Simulation summary

r²SCAN predicts that the 121Sb Mössbauer spectrum of BiHfSbO6 (P-31c) has a chemical isomer shift of antimony with respect to InSb of 8.10 mm/s, an antimony nuclear quadrupole coupling e²Qq of -1.26 mm/s, an antimony electric field gradient (Vzz) of 2.88 ×10²¹ V/m² and an EFG asymmetry (Sb) of 0.00.
r2SCAN+rVV10 predicts that the 121Sb Mössbauer spectrum of La5Sb2Te2 (Cmce) has a chemical isomer shift of antimony with respect to InSb of 1.25 mm/s, an antimony nuclear quadrupole coupling e²Qq of 2.34 mm/s, an antimony electric field gradient (Vzz) of -5.34 ×10²¹ V/m² and an EFG asymmetry (Sb) of 0.15.